DFT results

Formula; Case; Method; Remark; ΔE_mix vs. isostructural 2D SnSe2 and 2D SnS2 [meV per atom]
ordered SnSe0.75S1.25; sheet; LDA; doubtful: the cell and its end members may not have kept one structure; 6.167